HSE06-D3(BJ)//r2SCAN+rVV10 run on MgF₂(110) facet, reaction Mg(dmae)* + F* → Mg vacancy + MgF(dmae)(g) (dmae = 2-dimethylaminoethoxide) at a top Mg atom (originally bonded to 5 F), 1.58 nm² slab cell (remark: not checked against measurements) finished: etch product desorption energy = 6.36 eV